With r2SCAN, against HSE06's band edges, we obtain for Co on Al's site in zinc-blende AlP (F-43m) a donor transition level below the conduction band minimum of 1.87 eV, an acceptor energy level E_A measured from the top of the valence band of 0.88 eV, a depth of the defect's deepest level from the nearer band edge of 0.88 eV, a defect-related photoluminescence (PL) peak energy of 1.17 eV and a classical energy barrier to non-radiative capture at the defect of 1.38 eV. Calculations on interstitial Cl (Cl_i) in orthorhombic calcium zirconium oxide (Pnma) with r2SCAN, against HSE06's band edges yield a donor transition level below the conduction band minimum of 3.45 eV, an acceptor energy level E_A measured from the top of the valence band of 2.20 eV and a depth of the defect's deepest level from the nearer band edge of 2.20 eV. Calculations on Cd on Ti's site in Sr2Ti3O8 (C2/m) with r2SCAN, against HSE06's band edges yield a donor transition level below the conduction band minimum of 3.35 eV, an acceptor energy level E_A measured from the top of the valence band of 1.15 eV and a depth of the defect's deepest level from the nearer band edge of 1.25 eV. Calculations on interstitial Br (Br_i) in zinc-blende cadmium telluride with r2SCAN, against HSE06's band edges yield a donor transition level below the conduction band minimum of 0.54 eV, an acceptor energy level E_A measured from the top of the valence band of 0.98 eV and a depth of the defect's deepest level from the nearer band edge of 0.54 eV. With r2SCAN, against HSE06's band edges, we obtain for V on W's site in monoclinic WO3 (P21/c) a donor transition level below the conduction band minimum of 1.63 eV, an acceptor energy level E_A measured from the top of the valence band of 1.27 eV and a depth of the defect's deepest level from the nearer band edge of 1.27 eV. Calculations on a Mo atom occupying a Ti lattice site (MoTi) in Ti3GeO8 (C222) with r2SCAN, against HSE06's band edges yield a donor transition level below the conduction band minimum of 0.87 eV and a depth of the defect's deepest level from the nearer band edge of 1.29 eV. Calculations on an Au atom occupying a Ti lattice site (AuTi) in TiGeO4 (Cmmm) with r2SCAN, against HSE06's band edges yield a donor transition level below the conduction band minimum of 1.15 eV, an acceptor energy level E_A measured from the top of the valence band of 2.05 eV and a depth of the defect's deepest level from the nearer band edge of 1.15 eV. Calculations on a Cr atom occupying an Ag lattice site (CrAg) in Ag2CdSiS4 (I-42m) with r2SCAN, against HSE06's band edges yield a donor transition level below the conduction band minimum of 0.87 eV, a depth of the defect's deepest level from the nearer band edge of 0.87 eV, a defect-related photoluminescence (PL) peak energy of 1.00 eV and a classical energy barrier to non-radiative capture at the defect of 1.08 eV. With r2SCAN, against HSE06's band edges, we obtain for interstitial O (O_i) in In4GeS4 (Pa-3) a donor transition level below the conduction band minimum of 1.56 eV and a depth of the defect's deepest level from the nearer band edge of 0.45 eV. With r2SCAN, against HSE06's band edges, we obtain for a Ni atom occupying a Cu lattice site (NiCu) in DyCuOSe (P4/nmm) (remark: 4f levels left out) a donor transition level below the conduction band minimum of 1.68 eV, a depth of the defect's deepest level from the nearer band edge of 0.95 eV and a dopant acceptor ionisation energy from the valence-band edge of 1.45 eV. Calculations on interstitial F (F_i) in brookite titania (Pbca) with r2SCAN, against HSE06's band edges yield a donor transition level below the conduction band minimum of 1.85 eV, a depth of the defect's deepest level from the nearer band edge of 1.85 eV and an acceptor energy level E_A measured from the top of the valence band of 2.02 eV. With r2SCAN, against HSE06's band edges, we obtain for interstitial F in NiSi64 (R-3m) a donor transition level below the conduction band minimum of 0.25 eV, an acceptor energy level E_A measured from the top of the valence band of 0.64 eV and a depth of the defect's deepest level from the nearer band edge of 0.25 eV. With r2SCAN, against HSE06's band edges, we obtain for a vanadium atom occupying a Ta lattice site in Li4TaNb3O12 (R3) a donor transition level below the conduction band minimum of 3.87 eV, an acceptor energy level E_A measured from the top of the valence band of 3.54 eV, a depth of the defect's deepest level from the nearer band edge of 1.50 eV, a defect-related photoluminescence (PL) peak energy of 2.43 eV and a classical energy barrier to non-radiative capture at the defect of 1.33 eV. With r2SCAN, against HSE06's band edges, we obtain for interstitial Ni (Ni_i) in ZnBeSi2N4 (I-4) a donor transition level below the conduction band minimum of 1.14 eV and a depth of the defect's deepest level from the nearer band edge of 2.12 eV. Calculations on interstitial P (P_i) in Ag3InGa2Se6 (I-4) with r2SCAN+rVV10, against HSE06's band edges yield a donor transition level below the conduction band minimum of 0.76 eV, an acceptor energy level E_A measured from the top of the valence band of 0.73 eV and a depth of the defect's deepest level from the nearer band edge of 0.54 eV. Calculations on interstitial Ag in Mg2TeSe (R3m) with r2SCAN+rVV10, against HSE06's band edges yield a donor transition level below the conduction band minimum of 0.19 eV, an acceptor energy level E_A measured from the top of the valence band of 2.56 eV and a depth of the defect's deepest level from the nearer band edge of 0.19 eV. Calculations on a Na atom occupying a Hg lattice site (NaHg) in AgHg2AlS4 (I-42m) with r2SCAN, against HSE06's band edges yield a donor transition level below the conduction band minimum of 1.40 eV, a depth of the defect's deepest level from the nearer band edge of 0.17 eV and a dopant acceptor ionisation energy from the valence-band edge of 0.17 eV. Calculations on a Ca atom occupying a Sr lattice site (CaSr) in Sr3MoO6 (R-3) with r2SCAN, against HSE06's band edges yield a donor transition level below the conduction band minimum of 2.86 eV. With r2SCAN, against HSE06's band edges, we obtain for interstitial Cl (Cl_i) in Zn2TaN3 (Cmc21) a donor transition level below the conduction band minimum of 1.89 eV, an acceptor energy level E_A measured from the top of the valence band of 1.75 eV and a depth of the defect's deepest level from the nearer band edge of 1.75 eV. Calculations on a La atom occupying a Ba lattice site (LaBa) in barium triselenide (BaSe3) (P-421m) with r2SCAN, against HSE06's band edges yield a donor transition level below the conduction band minimum of 0.40 eV and a depth of the defect's deepest level from the nearer band edge of 0.40 eV. With a hydrogen-like model (on r2SCAN's band mass), we obtain for interstitial Ga (Ga_i) in Ag2MgGeO4 (I-4) (remark: a hydrogen-like estimate) a donor transition level below the conduction band minimum of 0.05 eV. With r2SCAN, against HSE06's band edges, we obtain for interstitial H (H_i) in Gd2S3-type yttrium(III) oxide a donor transition level below the conduction band minimum of 0.99 eV, an acceptor energy level E_A measured from the top of the valence band of 3.29 eV, a depth of the defect's deepest level from the nearer band edge of 0.99 eV and a formation energy of H_i⁺ at the VBM relative to H2 gas of -1.73 eV. Calculations on interstitial Zn in In4As3P (P-43m) with a hydrogen-like model (on r2SCAN+rVV10's band mass) (remark: a hydrogen-like estimate) yield a donor transition level below the conduction band minimum of 0.00 eV and a depth of the defect's deepest level from the nearer band edge of 0.02 eV. With r2SCAN+rVV10, against HSE06's band edges, we obtain for interstitial P (P_i) in PdSiSe3 (C2/m) a donor transition level below the conduction band minimum of 1.36 eV, an acceptor energy level E_A measured from the top of the valence band of 1.21 eV and a depth of the defect's deepest level from the nearer band edge of 0.62 eV.